{"compound": "Li adatom on a freestanding 2H-WSe2 monolayer", "method": "r2SCAN+rVV10 + spin-orbit coupling", "remark": "depends on the cell's size; a carrier spreads over the cell; such values missed their lab check", "donor level (+1/0) above E_v [eV]": 1.02, "donor level (+1/0) below E_c [eV]": 0.39, "CTL (+1/0) w.r.t. vacuum [eV]": -4.07, "acceptor level (0/-1) above E_v [eV]": 1.80, "acceptor level (0/-1) below E_c [eV]": -0.39, "CTL (0/-1) w.r.t. vacuum [eV]": -3.29}
{"compound": "TiAlN2", "space_group": "I41/amd", "system": "W migration by the interstitial mechanism, an ordered alloy", "method": "r²SCAN", "Bader charge of W in the lowest-energy configuration [e]": 1.51, "W magnetic moment in the lowest-energy configuration [Bohr magnetons]": 0.01, "relaxation volume Ω_rel of the lowest-energy state [Å³]": 24.0, "d_min(W-N) in the lowest-energy configuration [angstrom]": 2.11}
{"compound": "one Hf atom on defect-free freestanding single-layer 1H-WS2", "method": "RPBE on r2SCAN+rVV10 geometries", "remark": "not checked against measurements; a trap on the path costs more to leave; assumes that the spin changes freely", "out-of-plane migration barrier through the layer from the landing site [eV]": 3.57}
{"compound": "CHCHCHCHCHCHCHCH* + O* -> CHCHCHCHCHCHCCH* + OH* on Cu (111)", "method": "optB88-vdW//rev-vdW-DF2", "remark": "the same calculation in rev-vdW-DF2 missed its lab check", "energy barrier measured from the isolated adsorbed reactants [eV]": 1.21}
{"compound": "Al(CH3CH(CH2)CH3)2Cp adsorbed on Al/Sc-terminated Al3Sc(111)", "method": "detailed balance with unit sticking on rev-vdW-DF2", "remark": "this method missed its lab check on binding energies", "log10 k_des (s⁻¹) at 200 °C": 2.9, "log10 k_des (s⁻¹) at 300 °C": 5.8, "log10 k_des (s⁻¹) at 400 °C": 7.7}
{"compound": "T-phase (P4mm) PbTiO3 (001) layer between two grounded Ag (001) contacts", "system": "17 cation planes thick, ending in PbO, fcc Ag strained to fit the film, abrupt single-domain model", "method": "r2SCAN+rVV10", "remark": "the same calculation in HSE06 missed its lab check; the electrode is strained by up to 5.0%; sensitive to the k-mesh; a band edge is near the Fermi level in r2SCAN+rVV10, so carriers may spill into the film", "electron injection barrier at the electrode from which the polarization points away [eV]": 1.53, "n-type SBH (polarization into the interface) [eV]": 0.10, "hole barrier Φ_h at the interface with negative bound polarization charge [eV]": 0.44, "φ_Bp at the interface where P points from the film into the electrode [eV]": 1.87}
{"compound": "bare W(110) slab", "system": "reaction HfCp(NMe2)3 → Hf(C5H5)(NMe2)2* + NMe2* (HfCp(NMe2)3 = (cyclopentadienyl)tris(dimethylamido)hafnium) at a full inhibitor layer of methanesulfonic acid (bound by MeSO3H → CH3SO3* + ½ H2; 6.1 per nm²), less one molecule per cell,, A = 1.48 nm², P = 10 Pa", "method": "transition-state theory on optB88-vdW//r2SCAN+rVV10", "remark": "not checked against measurements; a lower path may exist; from a constrained structure, not a true saddle; the inhibitors move aside, over an unknown barrier; with estimated vibrations", "log10 of the surface reaction rate constant relative to the adsorbed state, k in s⁻¹, T = 250 °C": -50.3}
{"compound": "single Ru adatom on a (1×1) Cu bilayer on Ru(0001)", "method": "r2SCAN+rVV10", "remark": "not checked against measurements; the adatom is metastable, as it's lower once it enters or rearranges the surface; the added element's arrangement is assumed", "adatom migration barrier for hopping in the most favourable direction [eV]": 0.255, "barrier for replacement of a surface-layer atom by the adatom (exchange process) [eV]": 0.330}
{"compound": "amorphous In-Ga-Zn oxide (In:Ga:Zn = 2:1:1)", "system": "In atom (bonded to 5 O and 1 H; to 6 O without the defect; 1.83 Å from the defect) at interstitial H (charge -1; as H on metal; nearest metals Zn at 1.6 Å, In at 1.8 Å, In at 3.2 Å, In at 3.4 Å and Ga at 3.5 Å)", "method": "LAK on r2SCAN geometries", "remark": "such values missed their lab check, which had only other elements; a learned potential made the glass; usually not the lowest form at this charge; includes a lasting rearrangement of the glass", "C_Q(¹¹⁵In) [MHz]": -126}
{"compound": "amorphous InGaZnO4", "system": "In atom (neighbours O at 2.07, 2.08, 2.15, 2.17 and 2.18 Å; nearest metal In at 3.19 Å; 4.97 Å from the defect) at an O vacancy (charge +1; the missing O was bonded to 2 In, 1 Ga and 1 Zn; nearest metals In at 2.1 Å, In at 2.2 Å, Ga at 2.4 Å, Zn at 2.5 Å and In at 3.2 Å)", "method": "LAK on r2SCAN geometries", "remark": "not checked against measurements; a learned potential made the glass; the isotropic part lacks core polarization; this form is never the stable one in HSE06", "a_iso(¹¹⁵In) [MHz]": 38.4, "¹¹⁵In hyperfine coupling tensor principal component (smallest in magnitude) [MHz]": 36.5, "¹¹⁵In hyperfine interaction along the principal axis of second-strongest coupling [MHz]": 37.4, "¹¹⁵In HFCC (largest-magnitude principal component) [MHz]": 41.3}
{"compound": "gaseous MgCpF", "method": "PBE0-D3(BJ)", "dipole moment [D]": 2.72, "ε_HOMO [eV]": -7.26, "theoretical ΔE_HOMO-LUMO [eV]": 6.51, "zero-point energy (ZPE) [kJ mol⁻¹]": 225.6, "S°(298 K) [J/(mol K)]": 324, "harmonic IR peak position of the most intense band [1/cm]": 814}
{"compound": "ZrO2 (polar orthorhombic Pca2₁) doped with Al on 6.25% of the cation sublattice and charge-balanced by vacancies on 1.56% of O sites", "system": "(111) film, ε_xx = ε_yy = +2%, single SQS cell (Zr30Al2O63)", "method": "r2SCAN+rVV10", "remark": "the polar phase is strongly distorted", "mean Born charge of aluminum [e]": 3.37, "mean Born charge of zirconium [e]": 5.32, "mean Born charge of oxygen [e]": -2.64}
{"compound": "gas-phase dissociative ionization e⁻ + n-C3F7 → CF3CF2CF⁺ (rearranged) + F + 2 e⁻", "system": "parent molecule: heptafluoropropyl radical", "method": "PBE0-D3(BJ)//ωB97X-D3(BJ)", "remark": "not checked against measurements", "thermochemical threshold at 0 K [eV]": 13.61}
{"compound": "bare Si(100) slab with p(2×2) dimer buckling", "system": "Cl atom (bonded to Si of the surface) of reacted SiCl4 (split into Cl3Si (on Si) and Cl (on Si)), coverage 0.85 × 10¹⁴ cm⁻²", "method": "PBEsol ΔSCF on r2SCAN+rVV10 geometries", "remark": "not checked against measurements; other products may be lower", "Cl 2p3/2 core-electron binding energy shift (ΔCEBE) relative to Cl bound to Si in an isolated SiCl4 molecule [eV]": -2.77}
{"compound": "Rh4 on F-terminated α-Al2O3(0001) (bridging F density 15.3 nm⁻²)", "system": "most stable isomer not lying flat on the surface", "method": "r2SCAN+rVV10", "closest Rh···Rh contact within the cluster [angstrom]": 2.42, "nearest-neighbour distance to surface F [angstrom]": 2.61, "q_B(cluster) [e]": 0.07, "total Hirshfeld spin moment of the cluster [Bohr magnetons]": 6.0, "binding energy of the cluster to the surface, relative to the free cluster in the same frozen geometry (positive if bound) [eV]": 0.54}
{"compound": "Si2V", "space_group": "P6222", "system": "Si-site vacancy (v_Si)", "method": "PBEsol + transition-state theory with r2SCAN vibrations", "remark": "the same calculation in r2SCAN missed its lab check on diffusion in compounds", "base-10 logarithm of the c-axis defect diffusivity in cm²/s at 300 °C": -8.8}
{"compound": "a-SiO2 slab with 4.1 surface OH per nm²", "system": "Mo(CO)6 adsorbed on a full inhibitor layer of 1,2,4-triazole (bound by triazole + OH* → C2H2N3* + H2O; 3.4 per nm²), less one molecule per cell,, A = 1.45 nm², P = 10 Pa", "method": "transition-state theory on rev-vdW-DF2//r2SCAN+rVV10", "remark": "not checked against measurements; one patch of a glass that a learned potential made; the slab has a lower form; with estimated vibrations", "log10 of the equilibrium fractional coverage by the intact molecule at 250 °C, ignoring reactions": -8.0}
{"compound": "CMo", "space_group": "P-6m2", "system": "vacancy-mediated migration of Cu, C sublattice, paired with V_C, rich limits at the elemental references or the onset of spontaneous vacancy formation, other compounds not considered", "method": "RPBE on r2SCAN geometries", "remark": "the same calculation in r2SCAN missed its lab check; diffusion in real samples may be far faster", "activation energy for diffusion including vacancy formation in the molybdenum-rich limit [eV]": 2.93, "activation energy for diffusion including vacancy formation in the carbon-rich limit [eV]": 3.30}
{"compound": "amorphous gallium zinc oxide with an atomic Ga:Zn ratio of 1:2", "system": "Ga atom (bonded to 5 O; 3.94 Å from the defect) at an O vacancy (charge +2; the missing O was bonded to 4 Zn; nearest metals Zn at 2.2 Å, Zn at 2.6 Å, Zn at 3.0 Å, Ga at 3.1 Å and Zn at 3.2 Å)", "method": "r²SCAN", "remark": "such values missed their lab check; a learned potential made the glass", "⁷¹Ga QCC (C_Q) [MHz]": -13.4, "EFG tensor asymmetry": 0.42}
{"compound": "an isolated pair of neutral O and Ga atoms", "system": "lowest electronic state found, spin-unrestricted", "method": "scalar-relativistic r2SCAN", "spin-squared expectation value ⟨S²⟩ at 0.9 Å": 0.75, "spin-squared expectation value ⟨S²⟩ at 1 Å": 0.75, "spin-squared expectation value ⟨S²⟩ at 1.1 Å": 0.75, "spin-squared expectation value ⟨S²⟩ at 1.2 Å": 0.75, "spin-squared expectation value ⟨S²⟩ at 1.3 Å": 0.75, "spin-squared expectation value ⟨S²⟩ at 1.4 Å": 0.76}
{"compound": "clean RuAl(110) surface", "system": "surface Ru atom (bonded to 6 Al and 4 Ru, and to S and O of the adsorbate; 0.1 Å above the adsorbate-free surface's top heavy atom) beside reacted SOCl2 (split into OS (on Al and Ru) and 2 × Cl (on Al and Ru)), coverage 1.00 × 10¹⁴ cm⁻²", "method": "PBEsol ΔSCF on r2SCAN+rVV10 geometries", "remark": "its lab check passed, but had no case like this; its calibration, in a metal, may not carry over; other products may be lower", "Fermi-referenced Ru 3d5/2 XPS binding energy calibrated to a single measured peak [eV]": 279.04}
{"compound": "Si in place of one W atom 1.2 Å below the Si-terminated tetragonal WSi2(112) surface", "system": "Si shifts off the site during geometry optimization", "method": "r2SCAN+rVV10 on rescaled rev-vdW-DF2 geometries", "remark": "the same calculation in rev-vdW-DF2 missed its lab check on pure metals", "E_sub (Si replacing W, solid Si and W as references) [eV]": 3.09, "segregation energy ΔE_seg referenced to a like site 5.1 Å beneath the surface (negative values favour this site) [eV]": -0.93}
{"compound": "zinc-blende GaP", "space_group": "F-43m", "system": "H on P's site, charge +2, H relaxed off the site, no free-carrier scattering, 1e20 defects/cm³, 300 K, relaxation-time approximation", "method": "PBEsol (partly with r2SCAN force constants) + T-matrix and Boltzmann transport", "remark": "the same calculation in r2SCAN missed its lab check on dopants that give free carriers; the defect's scattering is probably a little low; rough, as an atom is too loosely held to be harmonic", "phonon frequency at 50% thermal conductivity accumulation [THz]": 1.3, "MFP below which phonons contribute 50% of the lattice thermal conductivity [nm]": 68}
{"compound": "TiCl4 on amorphous HfO2 with fluorine at 6.7 per nm²", "system": "coverage 0.84 × 10¹⁴ cm⁻², molecular state", "method": "ωB97M-V//r2SCAN+rVV10", "remark": "not checked against measurements; one small patch, and a learned potential made the glass; the surface is metastable, as it has a lower form; a bond of the surface opens", "adsorption energy (negative if bound) [eV]": -1.32}
{"compound": "monolayer MoS2 with 11.5 F per nm² adsorbed", "system": "surface area of 1.40 nm² per cell", "method": "r2SCAN+rVV10", "remark": "a rebuilt layer, which a real surface needn't reach; from a provisional projection; its electronic state is in doubt", "mean pre-modification ICOHP of the unbroken back bonds to S for a lifted surface Mo atom that binds 4 added F [eV]": -3.46, "⟨ICOHP⟩ of intact Mo–S back bonds after modification (lifted surface Mo carrying 4 added F) [eV]": -4.58}
{"compound": "gaseous CoF3", "system": "name: cobalt trifluoride", "method": "ωB97M-V//ωB97X-D3(BJ)", "remark": "not checked against measurements; a ground state's spin is unsure", "AIE [eV]": 13.33}
{"compound": "fourth transition state in the aqueous cleavage of the Sc-O bond of Sc(OH)2(H2O)-OSc(OH)2(H2O) (a cluster model of Sc2O3) by HF2⁻", "system": "3 further explicit waters, etchant at 1 mol/L, a path on which the metal first binds the new group; at this point: Sc-O breaks", "method": "ωB97M-V/SMD//B3LYP-D4", "Sc(central)–O(leaving) Wiberg index": 0.07, "IAO partial charge of the central Sc [e]": 1.42, "partial charge on the leaving oxygen from intrinsic atomic orbital analysis [e]": -0.71}
{"compound": "TaBr3* on Al-terminated Al3Ta(110)", "method": "r2SCAN+rVV10//rev-vdW-DF2", "remark": "the same calculation in rev-vdW-DF2 missed its lab check on binding energies", "free energy of adsorption with harmonic vibrational contributions at 200 °C and 10 Pa [eV]": -2.59, "free energy of adsorption with harmonic vibrational contributions at 300 °C and 10 Pa [eV]": -2.30, "free energy of adsorption with harmonic vibrational contributions at 400 °C and 10 Pa [eV]": -2.00}
{"compound": "wurtzite-type AlN with gadolinium substituted on 25% of the cation sites", "system": "fully relaxed, one Al36Gd12N48 SQS, uniform switching through the layered hexagonal (P6_3/mmc) structure", "method": "r²SCAN", "remark": "not checked against measurements", "energy barrier for polarization reversal [meV per formula unit]": 284.1, "energy difference between the reversed and initial states at fixed dopant positions [meV per formula unit]": 12.1}
{"compound": "isolated Mo⁰–Ta⁰ atom pair", "system": "lowest state identified, atoms colliding head-on, vs. initial relative kinetic energy", "method": "scalar-relativistic PBE0", "remark": "not checked against measurements", "minimum interatomic separation R_min in a collision at 300 eV [angstrom]": 0.932, "minimum interatomic separation R_min in a collision at 1000 eV [angstrom]": 0.705, "minimum interatomic separation R_min in a collision at 3000 eV [angstrom]": 0.521}
{"compound": "gaseous SnCl3⁻", "system": "singlet, anion of: tin trichloride", "method": "ωB97X-D3(BJ)", "ZPE [eV]": 0.074}
{"compound": "gaseous SrBr", "system": "name: strontium monobromide", "method": "ωB97M-V without VV10//ωB97X-D3(BJ)", "dipole moment [D]": 4.73}